First-principles data

Calculations on Ca on Si's site in 4H-SiC (space group P63mc) (on the quasi-cubic site of Si, net spin 2 μB at charge 0 and 1 μB at charge -1) with r²SCAN (remark: the spin is unsure; this method missed its lab check) yield an E(0/-1) - E_VBM of 0.79 eV and an E_CBM - E(0/-1) of 1.82 eV.
With r²SCAN with HSE06 band edges, we obtain for an As-for-O substitution (AsO) in zincite (ZnO) (remark: an unsure finite-size correction; the host's gap may be too narrow; this method missed its lab check) an E(+3/+1) - E_VBM of 0.90 eV and an E_CBM - E(+3/+1) of 1.64 eV.
With dielectric-dependent range-separated hybrid r²SCAN, we obtain for the Se adatom defect in free-standing monolayer GaSe (remark: the defect holds the carrier little better than the perfect sheet does; the same atoms are lower as another defect; such values missed their lab check) an E(-1/-2) - E_VBM of 3.96 eV, an E_CBM - E(-1/-2) of -0.22 eV and a (-1/-2) transition level referenced to vacuum of -2.83 eV.
With r²SCAN with HSE06 band edges, we obtain for Cr on Ta's site in Ta3N5 (space group Cmcm) (on the 8f site with 6 N neighbours at a mean 2.09 Å) (remark: less sure for a partly filled d or f shell; this method missed its lab check) an E(-1/-2) - E_VBM of 1.29 eV and an E_CBM - E(-1/-2) of 0.98 eV.
With r²SCAN+rVV10 + SOC, we obtain for Hf_W–H_ad complex in free-standing monolayer 2H-WS2 (remark: the same atoms are lower as another defect; such values missed their lab check) an E(0/-1) - E_VBM of 0.55 eV, an E_CBM - E(0/-1) of 1.17 eV and a (0/-1) transition level referenced to vacuum of -5.18 eV.
With HSE06, we obtain for a S-for-O substitution (SO) in cubic Y2O3 (remark: an unsure finite-size correction; the host's gap may be too narrow) an E(+6/+4) - E_VBM of 1.02 eV and an E_CBM - E(+6/+4) of 4.64 eV.
With dielectric-dependent range-separated hybrid r²SCAN, we obtain for Re_Mo defect in a free-standing 2H-MoS2 monolayer (remark: depends on the cell's size; such values missed their lab check) an E(+1/0) - E_VBM of 1.84 eV, an E_CBM - E(+1/0) of 0.91 eV and a (+1/0) transition level referenced to vacuum of -4.82 eV.
Calculations on As on Ga's site in CuAu-I ordered InGaAs2 (space group P-4m2) (an ordered alloy, in its lowest form at each charge) with r²SCAN (remark: one charge would lose its carrier to a band; not checked against measurements) yield an E(+1/0) - E_VBM of 0.31 eV, a pressure coefficient of ε(+1/0) − EV of 12 meV/GPa and a d[EC − ε(+1/0)]/dP of 84 meV/GPa.
With r²SCAN, we obtain for Sc in an interstitial position (Sc_i) in Si-I (N↑ − N↓ equivalent to 2 μB at q = +1 and 3 μB at q = 0) (remark: the spin is unsure; this method missed its lab check) an E(+1/0) - E_VBM of 0.60 eV and an E_CBM - E(+1/0) of 0.18 eV. In experiments on Si (Fd-3m), the defect level below the conduction band is 0.21 eV (for Sc, donor, interstitial, DLTS).
Calculations on N on Se's site beside N on Se's site in the same plane in free-standing monolayer 2H-WSe2 with r²SCAN+rVV10 (remark: such values missed their lab check) yield an E(0/-1) - E_VBM of 0.86 eV, an E_CBM - E(0/-1) of 0.84 eV, a (0/-1) transition level referenced to vacuum of -4.48 eV, an E(-1/-2) - E_VBM of 1.77 eV, an E_CBM - E(-1/-2) of -0.07 eV and a (-1/-2) transition level referenced to vacuum of -3.57 eV.
With DD-r²SCAN, we obtain for a Ru-for-Al substitution (RuAl) in sapphire (Al2O3) (minimum-energy configuration at every charge state) (remark: not checked against measurements) an E(0/-1) - E_VBM of 5.44 eV, a pressure coefficient of ε(0/-1) − EV of 10 meV/GPa and a d[EC − ε(0/-1)]/dP of 40 meV/GPa.
With r²SCAN, we obtain for a pair made of substitutional B and F in an interstitial position (B_Ge–F_i) in diamond-cubic Ge (minimum-energy configuration at every charge state) (remark: the pair may not be bound) an E(0/-2) - E_VBM of 0.43 eV, a pressure coefficient of ε(0/-2) − EV of -35 meV/GPa and a d[EC − ε(0/-2)]/dP of 82 meV/GPa.